{"compound": "mixed OH/H termination of Si0.5Ge0.5(100), with OH on the dimer Si and H on the dimer Ge, on alternate sides of the row", "system": "etch step (*Ge)(*GeH)(*Si)Si(OH) + HF(g) + HF(g) → (*Ge)(*GeH)(*Si)SiF + HF(g) + H2O(g) (HF replacing OH, with a second HF as the proton's relay), four-coordinate silicon site, initial bond distances 1.66 Å to oxygen, 2.37 Å to silicon, 2.39 and 2.46 Å to germanium, 1.22 nm² cell", "method": "r2SCAN+rVV10", "remark": "not checked against measurements; one random arrangement of the alloy", "ΔEco-ads of the two molecules prior to reaction (negative means binding) [eV]": -1.19, "reaction energy from the separated reactants to the separated products [eV]": -0.41, "ΔE_rxn (separated reactants → adsorbed products, before desorption) [eV]": -1.29, "E_des of both gaseous products [eV]": 0.88}
{"compound": "α-cristobalite SiO2(101) slab bearing 4.9 single silanols (≡Si-OH) per square nanometer of surface", "system": "band of the symmetric Ru-C stretch of C bonded to O and Ru (one mode per cell) at the reacting site after the step O-H* + RuCpEt(CO)2 → O-Ru(C5H5)(CO)2* + C2H6, simulation cell of 1.6 nm²", "method": "rev-vdW-DF2", "remark": "such values missed their lab check in r2SCAN+rVV10; the product may have lower forms; less sure, as it couples to atoms that were held", "vibrational frequency in the harmonic approximation [1/cm]": 482}
{"compound": "the reaction SiH2F* → SiH2* + F* on Si-terminated HfSi(210) (axes b < c < a)", "method": "harmonic transition-state theory on optB88-vdW//rev-vdW-DF2", "remark": "the same calculation in rev-vdW-DF2 missed its lab check on barriers", "log₁₀ of the forward rate constant kf (s⁻¹) at 200 °C": 11.0, "log₁₀ of the forward rate constant kf (s⁻¹) at 300 °C": 11.3, "log₁₀ of the forward rate constant kf (s⁻¹) at 400 °C": 11.6, "300 °C reverse rate constant per site at unit coverages, log10(k/s⁻¹)": 6.6}
{"compound": "NTa", "space_group": "P-6m2, no. 187", "system": "brittle cleavage along a (10-10) sheet of Cr solutes occupying Ta lattice sites, WC-type, 1/4 Cr per primitive surface cell (2.95 per nm²), neutral, cleavage plane between layers spaced 1.70 Å, one side N-terminated, the other Ta-terminated", "method": "r2SCAN meta-GGA", "remark": "r2SCAN probably overstates the clean faces' magnetism", "cleavage stress σ at an opening of 0.25 Å (unrelaxed) [GPa]": 40.2, "cleavage stress σ at an opening of 0.45 Å (unrelaxed) [GPa]": 50.0, "cleavage stress σ at an opening of 0.52 Å (unrelaxed) [GPa]": 50.7, "cleavage stress σ at an opening of 0.65 Å (unrelaxed) [GPa]": 49.4, "cleavage stress σ at an opening of 0.9 Å (unrelaxed) [GPa]": 41.6, "cleavage stress σ at an opening of 1.4 Å (unrelaxed) [GPa]": 11.6}
{"compound": "Ti-O cleavage by aqueous acetic acid in a Ti(OH)3-OTi(OH)3 cluster representing TiO2", "system": "extra explicit waters: 3, etchant: 1 M, path: new group binds to the metal first", "method": "ωB97M-V/SMD//B3LYP-D4", "remark": "this method missed its lab check; no saddle was found, so a constrained structure stands in for it; includes the metal's uptake of water; the metal may hold too few waters; forms with a further bridge, which can be much lower, were left out", "ΔG‡ for Ti-O bond cleavage via TS3 measured from the separated reactants at 25 °C [kJ/mol]": 19.3}
{"compound": "SiO2 on Si(111) (model 2)", "system": "Si atom (bonded to 3 Si at 2.31 to 2.32 Å; 0.0 Å from the defect's centre; 2.0 Å into the Si from the interface) at a Si dangling bond (backed by three Si, a centre of the Pb family) (charge +1; 2.0 Å into the Si from the interface) in a stack", "method": "HSE06 hybrid DFT", "remark": "one small model of the interface", "ground-state Si partial charge from intrinsic atomic orbitals [e]": 0.28}
{"compound": "bixbyite In2O3", "space_group": "Ia-3", "system": "C on O's site next to Ti on In's site, charge +1, on the In site with 6 O at 2.13 to 2.23 Å, atom: Ti with 1 C at 1.94 Å and 5 O at 2.00 to 2.10 Å, part of the defect", "method": "HSE06 ΔSCF on r2SCAN geometries", "remark": "such values missed their lab check, which had only other elements; less sure, as charge may have moved towards the hole", "ΔEB(Ti 2p) relative to Ti_In (q = +1) [eV]": -1.99}
{"compound": "rock salt AlN with B on 16.7% of the cation sites and Lu on 16.7% of the cation sites", "system": "stress-free, one quasi-random Al32B8Lu8N48 cell", "method": "r2SCAN+rVV10", "N effective coordination number": 3.1, "average bond length of N [Å]": 1.784}
{"compound": "amorphous In-Zn oxide (In:Zn = 5:1)", "system": "O atom (bonded to 3 In; 3.63 Å from the defect) at an O vacancy holding two H (charge +2; as one H on metal and a hydroxyl; the missing O was bonded to 2 In and 1 Zn; nearest metals Zn at 1.9 Å, In at 2.3 Å, In at 2.5 Å, Zn at 2.7 Å and In at 3.4 Å)", "method": "r2SCAN meta-GGA", "remark": "such values missed their lab check; a learned potential made the glass", "NQCC C_Q for ¹⁷O [MHz]": 2.54, "quadrupole asymmetry parameter η": 0.32}
{"compound": "clean GaN(11-20)", "system": "reaction Mg(C5H5)2(g) → MgC5H5* + C5H5* (dissociative adsorption; MgC5H5 goes to the Ga atom and C5H5 to the N atom) at two top atoms that face each other across a trough (bare Ga and bare N), 1.14 nm² cell", "method": "r2SCAN+rVV10", "remark": "crowded by its periodic images; the saddle covers only a later part of the step", "zero-point vibrational contribution to the activation energy out of the adsorbed precursor state [eV]": -0.05, "zero-point energy correction to the transition-state energy relative to the separated reactants [eV]": -0.05}
{"compound": "ligand redistribution MoO2Cl2(g) + BBr3(g) → MoO2BrCl(g) + BBr2Cl(g)", "method": "PBE0-D3(BJ)//ωB97X-D3(BJ)", "remark": "not checked against measurements", "H(products) − H(reactants) at 298 K [kJ/mol]": -15.9}
{"compound": "AlNi3", "space_group": "Pm-3m, no. 221", "system": "L1_2 structure, uniaxial tension along [100], all other stress components relaxed", "method": "DFT (PBEsol)", "remark": "past the first instability in PBEsol", "minimum phonon frequency over q-points commensurate with a small supercell at a tensile strain of 12.5% (excluding acoustic modes at Γ, imaginary given as negative) [THz]": 1.38, "minimum phonon frequency over q-points commensurate with a small supercell at a tensile strain of 20% (excluding acoustic modes at Γ, imaginary given as negative) [THz]": -2.27, "minimum phonon frequency over q-points commensurate with a small supercell at a tensile strain of 30% (excluding acoustic modes at Γ, imaginary given as negative) [THz]": -4.16}